| Crystal | System | Method | Remark | Result |
|---|---|---|---|---|
| a-SiO2 with an OH site density of 4.1 sites/nm² | reaction O-[C4H12NSi]* + Hf(NMe2)4 → O-Hf(NMe2)3* + [C4H12NSi]NMe2 (Hf(NMe2)4 = tetrakis(dimethylamido)hafnium) at a full inhibitor layer of bis(dimethylamino)dimethylsilane (bound by SiMe2(NMe2)2 + H* → SiC4H12N* + C2H7N; 2.1 per nm²), less one molecule per cell,, 1.45 nm² supercell | rev-vdW-DF2//r2SCAN+rVV10 | not checked against measurements; one patch of a glass that a learned potential made; the reference layer relaxed to a lower form; the slab has a lower form | TS energy relative to separated reactants 0.93 eV; surface reaction barrier starting from the adsorbed state 1.60 eV; adsorbed-product state energy with respect to the isolated reactants -0.62 eV; net reaction energy with reactants and products at infinite separation -0.29 eV |
| amorphous Si3N4 with 4.3×10¹⁴ cm⁻² NH2 and 4.3×10¹⁴ cm⁻² NH | reaction N-H* + HfCp2Cl2 → N-Hf(C5H5)2Cl* + HCl (HfCp2Cl2 = dichlorobis(cyclopentadienyl)hafnium) at a full inhibitor layer of acetylacetone (enol) (bound by Hacac + NH2* → C5H7O2* + NH3; 3.4 per nm²), less one molecule per cell,, 1.16 nm² supercell | ωB97M-V//r2SCAN+rVV10 | not checked against measurements; from a constrained structure, not a true saddle; its edge-sharing tetrahedra may be unusually reactive; one patch of a glass that a learned potential made; the products lie above the transition state; the slab has a lower form | TS energy relative to separated reactants 1.56 eV; TS energy on the inhibited surface relative to that on the uninhibited surface, each at its best site 1.60 eV |
| bare Ru(0001) | reaction HfCp(NMe2)3 → Hf(C5H5)(NMe2)2* + NMe2* (HfCp(NMe2)3 = (cyclopentadienyl)tris(dimethylamido)hafnium) at a full inhibitor layer of butanal (bound by butanal → C4H7O* + ½ H2; 3.8 per nm²), 1.57 nm² cell | optB88-vdW//r2SCAN+rVV10 | not checked against measurements; an unconfirmed saddle | TS energy relative to separated reactants 1.48 eV; surface reaction barrier starting from the adsorbed state 2.44 eV; TS energy on the inhibited surface relative to that on the uninhibited surface, each at its best site 3.19 eV |
| a-Al2O3 with an OH site density of 7.2 sites/nm² | reaction O-H* + MoO2Cl2 → O-MoO2Cl* + HCl at a full inhibitor layer of chlorotrimethylsilane (bound by SiMe3Cl + H* → SiC3H9* + HCl; 2.7 per nm²), 1.11 nm² supercell | HSE06-D3(BJ)//r2SCAN+rVV10 | not checked against measurements; one patch of a glass that a learned potential made; the slab has a lower form | TS energy relative to separated reactants 0.00 eV; surface reaction barrier starting from the adsorbed state 0.74 eV; adsorbed-product state energy with respect to the isolated reactants -0.57 eV; net reaction energy with reactants and products at infinite separation -0.33 eV |
| a-HfO2 with an OH site density of 6.7 sites/nm² | reaction [C4H9S]* + Hf(NMe2)4 → NMe2* + [C4H9S]Hf(NMe2)3 (Hf(NMe2)4 = tetrakis(dimethylamido)hafnium) at a full inhibitor layer of butanethiol (bound by BuSH + OH* → C4H9S* + H2O; 3.3 per nm²), less one molecule per cell,, 1.19 nm² supercell | ωB97M-V//r2SCAN+rVV10 | not checked against measurements; from a constrained structure, not a true saddle; one patch of a glass that a learned potential made; the products lie above the transition state; the top may be a constrained point on the way into the layer | TS energy relative to separated reactants -0.48 eV |
| clean W(110) | reaction HfCl4 → HfCl3* + Cl* at a full inhibitor layer of pyrrole (bound by pyrrole → C4H4N* + ½ H2; 4.7 per nm²), 1.48 nm² supercell | r2SCAN+rVV10 | not checked against measurements | TS energy relative to separated reactants 0.62 eV; surface reaction barrier starting from the adsorbed state 1.27 eV; TS energy on the inhibited surface relative to that on the uninhibited surface, each at its best site 3.65 eV; adsorbed-product state energy with respect to the isolated reactants 0.29 eV |